Calculated properties

Crystal; System; Theory; Remark; Quadrupole coupling C_Q of ¹⁷O [MHz]; Field-gradient asymmetry η
a-InGaO (In:Ga = 1:5); "O atom (neighbours Ga at 1.85 Å (which has 4 O), Ga at 1.91 Å (5 O), In at 2.10 Å (5 O); 3.71 Å from the defect) at an O vacancy holding one H (charge -1; as H on metal; the missing O was bonded to 1 In and 2 Ga; nearest metals Ga at 1.7 Å, In at 1.8 Å, Ga at 2.2 Å, Ga at 3.2 Å and Ga at 3.3 Å)"; LAK on r²SCAN geometries; "such values missed their lab check; a learned potential made the glass; metals trap two of the electrons, and in HSE06 such forms are almost never as stable as charge +1; the sign means little, as η is near 1"; -3.31; 0.94